Calculated properties

r²SCAN predicts that HgAg₂SiS₂Se₂ (Fmm2) has a lowest optical phonon at the zone centre (negative if imaginary) of 11.77 cm⁻¹.

SevenNet-l3i5 (machine-learned potential) predicts that In₉Al₃Ru₄ (P1) (+2.4% biaxial strain in the (001) plane, other dimensions held) has a lowest optical phonon at the zone centre (negative if imaginary) of 37.02 cm⁻¹.